Computed values

According to DFT-LDA, trigonal Mo2STe3 (space group P-3m1, no. 164) (-3% biaxial strain parallel to (0001)) has an elastic strain energy of 26.12 meV/atom and an average in-plane stress (σxx + σyy)/2 (tensile > 0) of -6.582 GPa. At the PET-OMat-S (machine-learned potential) level, orthorhombic V2CrCo6Al3 intermetallic (space group Immm, no. 71) shows an aggregate shear-wave velocity VS of 3.977 km s⁻¹ and a Debye temperature derived from elastic moduli of 578.2 K. At the PET-OMAD-S (machine-learned potential) level, Zr6Si2Al (space group P-62m) shows a bulk elastic modulus of 111 GPa. According to rVV10, rhombohedral ZnSnS3 (zinc tin sulfide) (space group R-3, no. 148) has a formation energy of -0.58 eV atom⁻¹. According to DD-r2SCANH, orthorhombic MgZnSSe (space group Pmm2, no. 25) (at 0.5 GPa) has a calculated bandgap of 3.81 eV. According to AM05, tetragonal LiZn2ScO4 (lithium zinc scandium oxide) (space group I-42m, no. 121) has a calculated bandgap of 2.67 eV. At the GGA-PBEsol level, trigonal AlB2N3 (space group P3m1, no. 156) (at 4.5 GPa) shows a volume per atom of 7.3 Å3/atom. At the GGA-PBEsol level, tetragonal VZn3Cu2 intermetallic (space group P4/mmm, no. 123) shows a lowest Γ-point phonon frequency excluding acoustic modes (imaginary reported as negative) of 95.19 cm-1, a phonon-limited in-plane resistivity ρab at 300 K of 9.141 micro-ohm cm, a phonon resistivity ρph parallel to c at T = 300 K of 17.74 micro-ohm cm and an electronic mean free path ℓ at 300 K of 10.68 nm.